First-principles data

r2SCAN meta-GGA gives N diffusion along the coincidence interface of W(001) with TiN(001) (coincidence-site match of 8:9 surface cells, θ = 45°, TiN strain -0.2%, -0.2%) (remark: this method missed its lab check; an idealized interface) an E(N_i) − E(most stable N state there) of 0.00 eV.